Calculated properties

Ti<sub>4</sub>Bi<sub>3</sub> (#220)
functional: DFT (r2SCAN)
net magnetization: 0.0 μB per atom

La<sub>5</sub>Pt (#8)
functional: DFT (r2SCAN)
net magnetization: 0.0 μB per atom

ferrous titanate (#1)
functional: r2SCAN+U
net magnetization: 0.0 μB per atom

Sr2MnReN4 (Pmmn)
functional: DFT (r2SCAN)
net magnetization: 0.0 μB per atom

NiRh<sub>4</sub>Pt<sub>3</sub> (#139)
functional: DFT (r2SCAN)
net magnetization: 0.5 μB per atom

U<sub>2</sub>Co<sub>2</sub>Al (#127)
functional: DFT (r2SCAN)
net magnetization: 0.6 μB per atom

Bi<sub>4</sub>Ir<sub>6</sub>O<sub>19</sub> (#197)
functional: DFT (r2SCAN)
net magnetization: 0.1 μB per atom

PuICl<sub>2</sub> (#63)
functional: r2SCAN+rVV10
net magnetization: 1.2 μB per atom

Sc6FeS2 (P-62m)
functional: DFT (r2SCAN)
net magnetization: 0.2 μB per atom

AgCrHfS<sub>4</sub> (#10)
functional: DFT (r2SCAN)
net magnetization: 0.0 μB per atom

Y<sub>4</sub>PdAl (#216)
functional: DFT (r2SCAN)
net magnetization: 0.0 μB per atom

copper(II) gallate (#141)
functional: r2SCAN+U
net magnetization: 0.0 μB per atom

AgNiScF<sub>6</sub> (#163)
functional: r2SCAN+U
net magnetization: 0.2 μB per atom

FeNi<sub>3</sub>Cu<sub>4</sub> (#12)
functional: DFT (r2SCAN)
net magnetization: 0.0 μB per atom

NaUS<sub>3</sub> (#11)
functional: r2SCAN+rVV10
net magnetization: 0.0 μB per atom

SrPbMnBr<sub>6</sub> (#163)
functional: r2SCAN+U+rVV10
net magnetization: 0.0 μB per atom